Calculations on zinc blende AlN doped with 16.7% Y on the cation sites (σ = 0, single SQS configuration, Al40Y8N48) with HSE06 on r2SCAN+rVV10 geometries (remark: not checked against measurements) yield a valence band top measured from that of the wurtzite phase, using anion alignment of -0.22 eV and a conduction-band offset relative to the wurtzite phase, aligned at the anions of -0.45 eV.
Calculations on Cr-doped layered hexagonal GaN (25% of cation sites, layers held flat) (σ = 0, single SQS configuration, Ga36Cr12N48) with HSE06 on r2SCAN+rVV10 geometries (remark: not checked against measurements; an electronic state is unsure) yield a valence band top measured from that of the wurtzite phase, using anion alignment of -0.77 eV and a conduction-band offset relative to the wurtzite phase, aligned at the anions of -0.23 eV.